Calculated properties

initially bare monoclinic HfO2(-111), then modified (O replaced by 2 Br: 0.8 per nm²), recoil ejection of HfBr2 from the surface, kick along the outward normal to the group HfBr2 as a whole with ligands that it shared with its neighbours, which has 5 Hf-O and 3 Br-Hf bonds to the surface and whose Hf lies 1.98 Å below the highest atom, 1.31 nm² cell at 0 K, one trajectory after a recoil of 18.18 eV, the departing fragment being the kicked atoms with any ligands that hung on them, less any that have broken away / r2SCAN molecular dynamics / surface-ward force on the departing fragment at 16.56 fs 6.27 eV/Å / surface-ward force on the departing fragment at 34.43 fs 6.53 eV/Å / surface-ward force on the departing fragment at 55.43 fs 4.76 eV/Å / surface-ward force on the departing fragment at 76.43 fs 4.17 eV/Å / surface-ward force on the departing fragment at 103.42 fs 4.50 eV/Å / surface-ward force on the departing fragment at 133.42 fs 2.62 eV/Å